Calculated properties

With scalar-relativistic Hartree-Fock, we obtain for the Rb–Hf pair (neutral atoms, isolated) (lowest state found, E(AB) − E(A) − E(B)) (remark: not checked against measurements) an interaction energy at a separation of 0.35 Å of 9066.0 eV, an interaction energy at a separation of 0.4 Å of 6198.1 eV, an interaction energy at a separation of 0.45 Å of 4374.1 eV, an interaction energy at a separation of 0.5 Å of 3140.0 eV, an interaction energy at a separation of 0.6 Å of 1642.7 eV and an interaction energy at a separation of 0.7 Å of 924.7 eV. Calculations on Co on Si's site in diamond cubic Si (Fd-3m) (charge -2, spin 3/2, about Td symmetry, nucleus: Si with 4 Si at 2.35 to 2.36 Å, 5.94 Å from the atom with the most spin, mean of 12 alike) with HSE06 (remark: sensitive to the k-mesh) yield a Voronoi spin population of the atom of 0.012 electrons, an atomic s spin population ρs (PAW sphere) of 0.002 electrons and a p-orbital spin population in the atom's PAW sphere of 0.004 electrons. With scalar-relativistic PBE0, we obtain for the H–Cd pair (neutral atoms, isolated) (lowest state found, E(AB) − E(A) − E(B)) (remark: not checked against measurements) an interaction energy at a separation of 0.25 Å of 633.2 eV, an interaction energy at a separation of 0.3 Å of 431.7 eV, an interaction energy at a separation of 0.35 Å of 300.5 eV, an interaction energy at a separation of 0.4 Å of 212.2 eV, an interaction energy at a separation of 0.45 Å of 152.1 eV and an interaction energy at a separation of 0.5 Å of 110.9 eV. Calculations on SiCl4 on β-Si3N4(0001) with 6.0 Si-H and 6.0 NH per nm² (molecular adsorbate, areal density 0.67 nm⁻²) with rev-vdW-DF2//r²SCAN+rVV10 (remark: not checked against measurements) yield an adsorption energy, negative when adsorption is favourable of -0.35 eV. With harmonic transition-state theory on optB88-vdW//rev-vdW-DF2, we obtain for the decomposition SiH2Cl2* → SiH2Cl* + Cl* over Si-terminated IrSi(011), indexed with b < a < c (remark: the same calculation in rev-vdW-DF2 missed its lab check on barriers; no saddle was found on the path; further bonds break past the saddle) a base-10 logarithm of the forward reaction rate constant in s⁻¹ at 200 °C of 13.0, a base-10 logarithm of the forward reaction rate constant in s⁻¹ at 300 °C of 13.1, a base-10 logarithm of the forward reaction rate constant in s⁻¹ at 400 °C of 13.1, a log10 of the reverse reaction rate per site in s⁻¹ at unit coverages and 300 °C of 0.0 and a log10 of the reactive sticking coefficient at 300 °C of 0.0. With r²SCAN-D4/SMD//B3LYP-D4 with no outer waters, we obtain for the aqueous half-reaction [MoOF2(OH)2]⁻ + H2O + H⁺ + e⁻ ⇌ [MoF2(OH)3(H2O)]⁻ (remark: the same calculation in ωB97M-V/SMD missed its lab check; the method's mean absolute error on like measurements is 0.26 V) a standard electrode potential relative to the standard hydrogen electrode (SHE) of -0.84 V. With optB88-vdW//rev-vdW-DF2, we obtain for the reaction Si(CH3)3(N(C(CH3)(NCH3))(CH3))* → Me-amd* + Si(CH3)3* on Cu(111) (Me-amd: N,N'-dimethylacetamidinate) (remark: the same calculation in rev-vdW-DF2 missed its lab check) a barrier height from the adsorbed reactant to the transition state of 1.36 eV and a transition-state level on the energy profile, with the gas-phase reactant as zero of 0.21 eV. With ωB97M-V/SMD//B3LYP-D4 with no outer waters and a literature proton hydration energy, we obtain for the aqueous-phase deprotonation reaction [Al(H3SiO4)(H2O)5]²⁺ → [Al(H3SiO4)(OH)(H2O)4]⁺ + H⁺ (ligand, in any protonation state: silicate) (remark: this method missed its lab check; the method's mean absolute error on like measurements is 4.1 log units) a pKa (25 °C) of -0.8 and a standard Gibbs energy of reaction (ΔrG°) at 25 °C of -4.8 kJ mol⁻¹. With r2SCAN, we obtain for HfO2 (Pca2₁) doped with Ce at 12.5% of the cation sublattice (single-domain (001) epitaxial film at +2% in-plane biaxial strain, single Hf28Ce4O64 SQS, 1 ∥ long axis, 3 ∥ polarization defined relative to the fluorite phase) (remark: not checked against measurements) an effective piezoelectric coefficient d33,f of a clamped film along the film normal of -7.01 pm/V. Calculations on a suspended (110)-oriented film, 2.95 nm in thickness, of RuAl (Pm-3m, #221) (14-atomic-layer film with current flowing along [1-10] at 300 K) with r2SCAN (remark: not checked against measurements; magnetic here, unlike the bulk, perhaps spuriously; functionals differ widely on its moments) yield a ballistic conductance per unit width at E − EF = -0.2 eV of 39.7 G₀/nm, a ballistic conductance per unit width at E − EF = -0.1 eV of 37.4 G₀/nm, a ballistic conductance per unit width at E − EF = +0.1 eV of 32.4 G₀/nm and a ballistic conductance per unit width at E − EF = +0.2 eV of 28.8 G₀/nm. With r²SCAN+rVV10, we obtain for the reaction OH* + nPrCOOH → C4H7O2* + H2O (nPrCOOH = butanoic acid) on a-SiO2 with a surface OH coverage of 4.1 per nm² (supercell area of 1.45 nm²) (remark: this method missed its lab check on barriers; one patch of a glass that a learned potential made; the slab has a lower form) an activation energy from the adsorbed state of 1.10 eV and a transition-state energy relative to the separated reactants of -0.23 eV. Calculations on Sr2Pd2Al (Fdd2) (r2SCAN structure, axes c < a < b) with HSE06 yield a G/A (ballistic) across (001) of 0.186 ×10¹⁵ S/m², a G/A (ballistic) across (100) of 0.203 ×10¹⁵ S/m², a G/A (ballistic) across (010) of 0.292 ×10¹⁵ S/m², a G/A (ballistic) across (110) of 0.230 ×10¹⁵ S/m², a G/A (ballistic) across (101) of 0.199 ×10¹⁵ S/m² and a G/A (ballistic) across (011) of 0.209 ×10¹⁵ S/m².